Calculated properties

When GeSi₁₁C₁₂ (space group P31m, #157) is calculated with r²SCANh, the atomic volume is 10.4 Å³/atom.